DFT results

Q: What does PBE give for ordered Sn0.5Si0.5O2 (P2) (+0.75% uniaxial deformation along [010])?
A: The average volume per atom is 15.5 Å^3/atom.